DFT results

Within rev-vdW-DF2, In3GaSe2S2 in Cm is found to have an atomic volume of 25 Å^3/atom.

Within r2SCAN meta-GGA, ZrTi3B2 in Cm is found to have a calculated electronic band gap of 0.0 eV.

Within MS-PBEl, Hf3PdCu2Zn3 in P-62m (remark: doubtful: it includes the strain energy of another functional's geometry) is found to have an enthalpy of formation of -0.3 eV per atom.

An ultrathin sheet of Hf2SSe3 in P21/m (2 layers) was studied in rVV10, where its electron affinity (EA) equals 5.1 eV.